Ga2B2N3As (Pmm2) was studied in rev-vdW-DF2, where its cell volume per atom equals 14.1 Å3/atom.